formula & symmetry & case & theory & remark & defect formation energy [eV] \\
\hline
HPN$_{2}$ & #19 & neutral nitrogen-site vacancy ($\mathrm{V_{N}}$) (2-fold site), 32-atom cell, μ$_{i}$ = μ$_{i}$(pure element) & LDA & doubtful: it includes the strain energy of another functional's geometry & 3.71 \\
ordered Ge$_{0.6}$Si$_{0.4}$ & #119 & neutral germanium-site vacancy ($\mathrm{V_{Ge}}$) (site 3 of 4), 30-atom cell, Ge-rich growth conditions & HSE06 & doubtful: it includes the strain energy of another functional's geometry & 3.59 \\
SnAl$_{2}$La$_{5}$ & #140 & neutral aluminum-on-tin antisite defect ($\mathrm{Al_{Sn}}$), 32-atom cell, μ$_{i}$ = μ$_{i}$(pure element) & PET-OMAD-S (machine-learned potential) & - & 1.34 \\
MgPb2S2Se & I4/mmm & neutral Mg vacancy, 30-atom cell, from the pure elements & HSE06 & doubtful: it includes the strain energy of another functional's geometry & 4.12 \\
Y$_{4}$AsP$_{2}$ & #11 & neutral phosphorus-site vacancy ($\mathrm{V_{P}}$), 28-atom cell, μ$_{i}$ = μ$_{i}$(pure element) & HSE06 & doubtful: it includes the strain energy of another functional's geometry & 4.20 \\
Zn$_{2}$MgCa$_{5}$ & #69 & neutral zinc interstitial ($\mathrm{Zn_{i}}$), 32-atom cell, μ$_{i}$ = μ$_{i}$(pure element) & rev-vdW-DF2 & doubtful: it includes the strain energy of another functional's geometry & 0.10 \\
La$_{8}$P$_{3}$Se$_{5}$ & #166 & neutral phosphorus-on-selenium antisite defect ($\mathrm{P_{Se}}$) (site 3 of 3), 32-atom cell, μ$_{i}$ = μ$_{i}$(pure element) & r²SCAN+rVV10 & doubtful: it includes the strain energy of another functional's geometry & 0.95 \\
MoWGe$_{2}$Si$_{2}$ & #123 & neutral molybdenum-site vacancy ($\mathrm{V_{Mo}}$), 24-atom cell, μ$_{i}$ = μ$_{i}$(pure element) & LDA & doubtful: it includes the strain energy of another functional's geometry & 3.05 \\
ordered Ga$_{0.125}$Al$_{0.875}$N & #42 & neutral aluminum-site vacancy ($\mathrm{V_{Al}}$) (site 3 of 4), 48-atom cell, μ$_{i}$ = μ$_{i}$(pure element) & AM05 & doubtful: it includes the strain energy of another functional's geometry & 8.15 \\
In$_{3}$P$_{2}$As & #6 & neutral indium interstitial ($\mathrm{In_{i}}$), 24-atom cell, μ$_{i}$ = μ$_{i}$(pure element) & MS1 & doubtful: it includes the strain energy of another functional's geometry & 3.63 \\
monoclinic YKRb$_{2}$F$_{6}$ & - & neutral fluorine-site vacancy ($\mathrm{V_{F}}$) (site 2 of 3), 40-atom cell, μ$_{i}$ = μ$_{i}$(pure element) & r²SCAN & - & 6.68 \\
Ga$_{3}$In$_{5}$P$_{6}$As$_{2}$ & #6 & neutral phosphorus-site vacancy ($\mathrm{V_{P}}$) (site 5 of 6), 32-atom cell, μ$_{i}$ = μ$_{i}$(pure element) & r²SCAN & doubtful & 2.64 \\